r2SCAN+rVV10 gives the (101) surface of HfSb2 in P4/nmm a surface energy of 0.89 J/m2. r2SCAN gives Cs3Ta(O2)4 in I-42m an electronic permittivity by r2SCAN of 2.76. HSE06, with r2SCAN's spin-orbit correction predicts that X2 phase yttrium monosilicate has a calculated band gap in the photodiode of 6.51 eV. G₀W₀@r2SCAN gives Pd2AsSe in P21/c a lifetime of electrons at 2 eV by G0W0 of 4.7 fs, an inelastic mean free path of electrons at 2 eV by G0W0 of 1.5 nm, an inelastic mean free path of electrons at 5 eV by G0W0 of 1.6 nm, a lifetime of holes at 2 eV by G0W0 of 6.5 fs and an inelastic mean free path of holes at 2 eV by G0W0 of 1.3 nm. r2SCAN+U gives LiMnTiO₄ in #74 a volume of 10.6 Å³/atom. r2SCAN+rVV10 predicts that AgBF4 in Pnma has a density of 4.72 g/cm³, an energy above competing phases of -121 meV/atom and a cohesive energy of 4.71 eV/atom. HSE06 gives Mg5SeS4 in R-3m a calculated least direct gap of 3.89 eV. r2SCAN+rVV10 predicts that K₂Sn₂S₃ in #199 has a bulk modulus of 14 GPa. r2SCAN+D3 predicts that ZrVCl₆ in #163 has a density of 3.01 g/cm³ and an energy above competing phases of -15 meV/atom. r2SCAN predicts that Rb₂AgScF₆ in #225 has a volume of 17.1 Å³/atom. PBEsol predicts that orthorhombic palladium monogermanide has an energy of formation of -0.51 eV/atom. r2SCAN predicts that AuBe₂ in #227 has a root-mean-square Fermi velocity of 11.58 10⁵ m/s. HSE06 gives CuBSeS in #9 a calculated least direct gap of 2.36 eV. HSE06 gives SrAg₂SiSe₄ in #23 a calculated band gap of 0.97 eV. Ziman's formula (on r2SCAN's electron-phonon coupling, with PBEsol's spin-orbit correction) gives Zr₂TaC in #166 a rise of the phonon-limited resistivity with temperature at 300 K of 0.355 % per K. r2SCAN+rVV10 gives the (101̄1) Hf₂ZnN surface in #194 a work function of 3.84 eV.